DFT results

r²SCAN+rVV10 gives hydroxylated bixbyite In2O3(111), with 3.4 bridging OH per nm², after adsorbing 0.6 HF per nm² (1.78 nm² cell) (remark: from a provisional projection) an ICOHP_avg,before of retained O–In back bonds for surface O that ends up bonded to 1 added H of -4.27 eV and a bond-averaged ICOHP for intact back bonds from surface O with 1 added H to neighboring In, after modification of -2.80 eV.